Simulation summary

r2SCAN+rVV10 gives an unsupported (10-10) nanosheet of 6 cation layers taken from the wurtzite polymorph of GaN (P6_3mc) (2×1 cell, bare, doped with 1 In for Ga per 33 Å² cell, dopants in the middle layers) (remark: not checked against measurements) a solution energy (taking up wurtzite InN and giving off wurtzite GaN) of 0.350 eV per In and a magnitude of the change on doping in the vacuum-level step of 0.10 eV.